crystal, space group, case, method, theoretical energy band gap [eV]
(0 1 0)-oriented barium carbide surface, C2/c, t_film = 9.4 Å, HSEsol, 3.1